First-principles data

Au2AgAl (P4/mmm), (110) surface, 8.7 Å film by PBEsol => E$_{vac}$ − E$_F$ 4.7 eV
Ba2Sr2Ca3 (R-3m), La substituting for Ca (next to 3 Ba, 1 Ca and 4 Sr), 1 in 12 by OFR2 => density of states N(E) averaged over approximately E$_F$ ± 0.4 eV 1.485 states/eV per atom
ordered In$_{0.5}$Ga$_{0.375}$Al$_{0.125}$N (Cmm2), arsenic replacing nitrogen (next to 3 Ga and 1 In), 1 in 16 by HSE06 => calculated largest gap near E$_F$ 0.681 eV, calculated gap between the highest occupied and lowest unoccupied levels 0.681 eV
NbV$_2$Sn$_2$S$_{10}$ (P$\bar{3}$m1), hafnium replacing tin, 1 in 6 by r²SCAN+D3(BJ) => density of states N(E) averaged over approximately E$_F$ ± 0.4 eV 0.395 states/eV per atom, spin polarization near the Fermi level 67.87 %, total spin moment m$_s$ of the cell 7.283 μB, largest on-site spin moment 1.267 μB
Hf$_3$CSb (Cmcm), boron replacing carbon, 1 in 6 by r²SCAN+D3(BJ)-ATM => density of states N(E) averaged over approximately E$_F$ ± 0.4 eV 0.395 states/eV per atom
Al$_5$GaAsP$_5$ (R3) by PBEsol => formation energy from the elements -0.5 eV atom⁻¹
Mg$_2$Al$_2$Se$_3$Te$_2$ (P$\bar{3}$m1), two-dimensional crystal, 1 layer by GAM => E$_{vac}$ − E$_{VBM}$ 4.9 eV
W$_6$PdIr (Pm$\bar{3}$) by PET-OMat-S (machine-learned potential) => formation energy from the elements 0.1 eV atom⁻¹